Simulation summary

| crystal | system | method | remark | core-level Zn 2p3/2 binding-energy shift (relative to the substrate's own line) [eV] |
|---|---|---|---|---|
| hydroxylated wurtzite ZnO(0001), with 5.6 bridging OH per nm² | surface Zn atom (bonded to 3 O, and to C of the adsorbate; 1.0 Å below the adsorbate-free surface's top heavy atom) beside reacted AlMe3 (split into C2H6Al (on O) and CH3 (on Zn)), coverage 0.92 per nm² | HSE06 ΔSCF on r2SCAN+rVV10 geometries | its lab check passed, but had no case like this; the slab has an unscreened polarization field; the slab's own field lowers the top's lines by roughly 0.2 eV against the substrate's; other products may be lower | -0.34 |